| Compound | Space group | Method | g(EF) [per eV per atom] |
|---|---|---|---|
| HfPdCuSi₂ | I4̄m2 | r²SCAN | 0.26 |
| TiFeCo₂Ir₂Ga₂ | P4̄m2 | r²SCAN | 0.18 |
| TiCu3Zn4 | P4/mmm | r²SCAN | 0.35 |
| LaCu₂AlGe | P4/nmm | r²SCAN | 0.39 |
| LaPdGa₂Al | I4̄m2 | r²SCAN | 0.43 |
| Y2Pd4ZnSi3 | P-4m2 | r²SCAN | 0.46 |
| TiTaNb₂ | P4/mmm | r²SCAN | 1.41 |
| La₅Sn | C2/m | r²SCAN | 1.24 |
| CuAg₄S₂ | R3̄m | r²SCAN | 0.37 |
| Ca4Th3UN8 | R-3m | r²SCAN | 0.31 |
| Hf2Cu3 | I4/mmm | r²SCAN | 0.49 |
| Cu4Au3Ge | P4/mmm | r²SCAN | 0.29 |
| Nb₆SnBi | Pm3̄ | r²SCAN | 1.15 |
| Rh5Ir4Zn | P4/mmm | r²SCAN | 1.04 |
| Ti₂C (dititanium carbide) | Pnma | r²SCAN | 0.67 |
| Ga5Al2 | C2/c | r²SCAN | 0.35 |
| Nb₇Ni₆ mu phase | - | r²SCAN | 0.98 |
| La₂RhCu₃As₄ | P4̄m2 | r²SCAN | 0.50 |
| Sr₂SnGeTe₅ | Cmc2₁ | r²SCAN+rVV10 | 0.12 |
| BaIn₂Ge | Cmcm | r²SCAN | 0.33 |
| Fe₂Ni₉Ag | P4/mmm | r²SCAN | 0.64 |
| Tl2IrBr2Cl4 | C2/m | r²SCAN+rVV10 | 0.60 |
| Ba2CaOsO6 | Fm-3m | r²SCAN | 0.52 |
| TaW | Pm3̄m | r²SCAN | 0.78 |